Computed values

SnPb4Se5 (R-3m, rhombohedral), (11-20) surface, 6.6 Å slab by DFT (r2SCAN) (remark: doubtful: it includes the strain energy of another functional's geometry) → specific surface energy 0.53 J m-2
ZnCdSSe (P3m1, trigonal), point defect I_S, biaxially strained by -1% in the ordered crystal's own (0001) plane, 1 out of 9 by DFT (PBE) → energy of substitution 1.64 eV